tetragonal ordered Mg0.5Cd0.25Zn0.25Te (space group I-42m) by r2SCAN+rVV10 => theoretical VBM–CBM gap 2.06 eV
orthorhombic YAl (space group Cmcm) by DFT-PBEsol => theoretical VBM–CBM gap 0.00 eV
orthorhombic BaAu2SiSe4 (space group I222) by DFT-HSE06 => theoretical VBM–CBM gap 1.36 eV
monoclinic Rh15Te16 (space group P2/m) by DFT-r2SCAN => theoretical VBM–CBM gap 0.00 eV
ScRh7 (space group Fm-3m) by DFT-r2SCAN => theoretical VBM–CBM gap 0.00 eV
triclinic SiC3P4O12N8H20 (space group P1) by HSE06+D3 => theoretical VBM–CBM gap 4.93 eV
La2Si (space group I4/mmm) by DFT-r2SCAN => theoretical VBM–CBM gap 0.00 eV
Ba4MnRe2O12 (space group R-3m) by DFT-r2SCAN => theoretical VBM–CBM gap 0.81 eV
orthorhombic SrMgF4 (strontium magnesium fluoride) (space group Cmc2_1) by DFT-HSE06 => theoretical VBM–CBM gap 9.15 eV
monoclinic Ag24MnSb7O32 (space group C2) by DFT-HSE06 => theoretical VBM–CBM gap 0.67 eV
rhombohedral BaSnF6 (barium hexafluorostannate) (space group R-3) by r2SCAN+rVV10 => theoretical VBM–CBM gap 6.38 eV
hexagonal SmAuCd (space group P-62m) by DFT-r2SCAN (remark: 4f levels left out) => theoretical VBM–CBM gap 0.00 eV
alpha-Ga4GeO8 by DD-RSH-CAM with spin-orbit coupling => theoretical VBM–CBM gap 5.90 eV
Ca35PtN12Te18 (space group P1) by r2SCAN+rVV10 => theoretical VBM–CBM gap 1.29 eV
monoclinic Pt2Bi3Sb (space group P2_1) by HSE06 with spin-orbit coupling => theoretical VBM–CBM gap 0.00 eV
orthorhombic NbTe3 (space group Cmcm) by r2SCAN+rVV10 => theoretical VBM–CBM gap 0.00 eV